antiperovskite Sr3SnO in Pm-3m by PBEsol -> mean atomic volume 26.4 A^3/atom
Si$_{5}$C$_{3}$Ge$_{2}$ in I$\bar{4}$m2, #119, -1.6% biaxial strain parallel to (001) by PBE+SOC -> DOS near E$_{F}$ (about ±0.2 eV) 0.228 states/eV per atom